Simulation summary

CsNbI3 (P63/mmc) was studied in HSE, where its net moment equals 0.0 μB per atom.

Within r²SCAN, hexagonal Sc₃OsBe₃Si₂ (P6̄2m) is found to have a net moment of 0.0 μB per atom.

Within r²SCAN, hexagonal Hf₂Ti₃S₂ (P6₃/mmc) is found to have a net moment of 0.0 μB per atom.

alpha-cesium chloride was studied in r²SCAN, where its net moment equals 0.0 μB per atom.

Within HSE, orthorhombic RbCrH₂O (Ama2) is found to have a net moment of 0.0 μB per atom.

Within GGA-PBE, tetragonal terbium tetraboride (TbB₄) (P4/mbm) (remark: 4f moments left out) is found to have a net moment of 0.0 μB per atom.

Within r2SCAN+rVV10, CsMn4AsTe3 (C2/m) is found to have a net moment of 0.0 μB per atom.

hexagonal GdPdIn (P6̄2m) was studied in GGA-PBE, where its net moment equals 0.0 μB per atom.

orthorhombic LuTiNi₂H₆ (Amm2) was studied in r²SCAN, where its net moment equals 0.0 μB per atom.

Within r²SCAN, NaSr2Zn2N3 (I4/mmm) is found to have a net moment of 0.0 μB per atom.

Within HSEsol, cubic barium polonide (BaPo) (Fm3̄m) is found to have a net moment of 0.0 μB per atom.

monoclinic LiRhF₄ (P2₁/c) was studied in r2SCAN+rVV10, where its net moment equals 0.0 μB per atom.

trigonal tungsten trioxide (WO₃) (P31c) was studied in r2SCAN+D4, where its net moment equals 0.0 μB per atom.

orthorhombic dysprosium(III) sulfide (Dy₂S₃) (Pnma) was studied in GGA-PBE (remark: 4f moments left out), where its net moment equals 0.0 μB per atom.

monoclinic AgNiF₄ (P2₁/c) was studied in r2SCAN+rVV10 (remark: the magnetic order is undecided), where its net moment equals 0.2 μB per atom.

Zr4TiSn2Sb2 (C2221) was studied in r²SCAN, where its net moment equals 0.0 μB per atom.